First-principles data

LDA on r2SCAN+rVV10 geometries predicts that an unsupported 6-cation-layer ZrO₂ (1̄11) slab cleaved from the monoclinic P21/c phase (with 2 H2O taken up on each face, doped with 1 Sr for Zr and 1 O vacancy per 44 Å² cell, dopants in the middle layers) (remark: not checked against measurements) has an energy of solution of rock-salt SrO with formation of monoclinic ZrO₂ of 1.415 eV per Sr.